{"formula": "Ni3W–Al2O3 interface", "xc": "r²SCAN", "remark": "a learned potential made the glass", "work function of the metal surface exposed by separating the interface [eV]": 4.442, "unrelaxed Wad [J/m2]": 1.538}
{"formula": "largely disordered La3Hf–ZrO2 interface, with 2 O/nm² at the interface", "xc": "r²SCAN", "remark": "a learned potential made the glass", "work function of the metal surface exposed by separating the interface [eV]": 2.812, "unrelaxed Wad [J/m2]": 4.345}
{"formula": "crystalline Mo3Sc–Al2O3 interface, with 4.5 O/nm² at the interface", "xc": "r²SCAN", "remark": "a learned potential made the glass", "work function of the metal surface exposed by separating the interface [eV]": 3.575, "unrelaxed Wad [J/m2]": 2.722}
{"formula": "Hf3Pb–HfO2 interface", "xc": "r²SCAN", "remark": "a learned potential made the glass", "work function of the metal surface exposed by separating the interface [eV]": 3.624, "unrelaxed Wad [J/m2]": 2.170}